TiMo3Fe8 (P3m1, #156), -1.5% [0001] uniaxial strain
functional: WC
average DOS within approximately ±0.4 eV of the Fermi level: 1.359 states/eV per atom

MgNiFe4O8 (R3m, #160)
functional: BLYP
average DOS within approximately ±0.4 eV of the Fermi level: 0.847 states/eV per atom
spin polarisation near the Fermi level: -4.00 %
max. atomic spin moment ms: 3.826 μB

ordered NiGe0.125Si0.875 (Cm, #8), under biaxial strain of -1.6% in the (001) plane
functional: GGA-PBEsol
average DOS within approximately ±0.4 eV of the Fermi level: 0.271 states/eV per atom
average in-plane stress (tensile positive): -4.642 GPa

FePt (R-3m), spins alternating (0001) planes
functional: GGA-PBEsol
average DOS within approximately ±0.4 eV of the Fermi level: 1.035 states/eV per atom
max. atomic spin moment ms: 2.742 μB
ΔE relative to the FM-initialized calculation: -2.21 meV per Fe atom
experiment: FePt (CuAuI type, P4/mmm): ordered moment = 2.8 μB (for Fe, 300 K, ordered, moment parallel to c, neutron diffraction)

W2MoN3 (Imm2, #44), Imm2 ordering, 50% unlike pairs
functional: GGA-PBEsol
average DOS within approximately ±0.4 eV of the Fermi level: 0.519 states/eV per atom

Rh3Se8 (R-3)
functional: GGA-PBEsol
average DOS within approximately ±0.4 eV of the Fermi level: 0.286 states/eV per atom

W3MoTe8 (Pm), at 1.5 GPa
functional: PBE+D3(BJ)
average DOS within approximately ±0.4 eV of the Fermi level: 0.313 states/eV per atom

ordered W0.75Mo0.25 (C2/m, #12), R-3m ordering
functional: GGA-PBE
average DOS within approximately ±0.4 eV of the Fermi level: 0.522 states/eV per atom